Computed values

When WCo₄Au₄ (space group Cm) is calculated with hybrid DFT (HSE06), the magnetization M is 0.8 μB/atom.
When MnGe₄Te₅ (space group I4) is calculated with DFT (PBEsol) (remark: not the ground state), the incompressibility is 50 GPa.
We ran DFT (PBEsol) on K₂AgAuSe₂ (space group C2/m) (remark: without LO-TO splitting) and found that its highest optical phonon frequency at Γ is 247 1/cm.
We ran PET-OMAD-S (machine-learned potential) on TaNb₂Se₆H₃ (space group Cc) (remark: doubtful: it includes the strain energy of another functional's geometry) and found that its total energy minus that of the Cm configuration in which 67% of pairs are unlike is -0.019 meV/atom.
We ran DFT (r2SCAN) on Sn4SSe2Te (space group R3m) (remark: doubtful: the gap is so narrow that the bands may be inverted) and found that its me* is 0.15 m_0.
When Ag₃AuIn₈ (space group I4/m) is calculated with hybrid DFT (HSE06) (remark: doubtful), the density of states within about 0.4 eV of the Fermi energy is 0.312 states/eV per atom.
When SnC₂N₂S₂ (space group P1̄) is calculated with rev-vdW-DF2, the formation energy is 0.1 eV/atom.
We ran hybrid DFT (HSE06) on Pt₄Mg₃Al (space group I4/mmm) and found that its volume is 15 Å3/atom.
We ran hybrid DFT (HSE06) on Pd₂PtC₂ (space group C2) (-4.5% biaxial strain in the (010) plane) and found that its computed Eg is 0.0 eV.
When YbRuO₃ (space group Pnma) is calculated with r2SCAN+rVV10, the density of states within about 0.4 eV of the Fermi energy is 0.593 states/eV per atom, the spin polarization P close to the Fermi level is -93.12 % and the maximum site-projected spin moment is 0.783 Bohr magnetons.
We ran DFT (PBEsol) on Mg₅CdS₂Se₄ (space group P1) and found that its volume is 25 Å3/atom.
We ran DFT (PBEsol) on Zr₃TaIn₂C₂ (space group P3m1) (remark: without LO-TO splitting) and found that its highest optical phonon frequency at Γ is 614 1/cm.
When BaCdSbF (space group P4/nmm) is calculated with DFT (r2SCAN), the formation energy is -2.0 eV/atom.
We ran evGW0@r2SCAN on BeHg₃S₄ (space group R3m) and found that its computed minimum direct energy gap is 0.884 eV.
When In6GaAs7 (space group R3) (on the lattice of In6GaP7) is calculated with MACE-MPA-0 (machine-learned potential), the second-order elastic constant C44 is 17.29 GPa, the νH is 0.390, the longitudinal sound speed in the polycrystalline material is 4.329 km/s, the polycrystalline shear wave velocity is 1.841 km/s and the Debye temperature from elastic constants is 209.6 K.
We ran PET-OMAD-S+D3(BJ) (machine-learned potential) on Zr3Pt2S7Se3 (space group P3m1) and found that its volume is 19 Å3/atom.